Computed values

Within HSE06 at r2SCAN's lattice, interstitial nitrogen (Nᵢ) in beta-silicon nitride (charge +2, Cs symmetry, local vibrational mode: the only one, mainly a stretch of N-N) is found to have a harmonic wavenumber of 2083 cm-1.